First-principles data

Zn2SSe (R3m) by GLLB-SC → theoretical band gap Eg 2.44 eV
HfTiN (Cmmm, #65) by PBEsol → mean atomic volume 13.6 Å³ per atom
BaPbTi₂O₆ (Pm, #6), -1.5% (001) biaxial strain by PBEsol → theoretical band gap Eg 1.76 eV
tetragonal rutile vanadium dioxide by r2SCAN → calculated density 4.702 g cm⁻³, average nearest-neighbor distance 1.913 Å, a-axis lattice constant 4.545 Å, cell parameter along the c axis 2.836 Å, avg. NN distance at the V site (6 neighbors) 1.919 Å [measured: density 4.65 g/cm³ (C4 (rutile type)), a = 4.555, c = 2.851 Å (rutile)]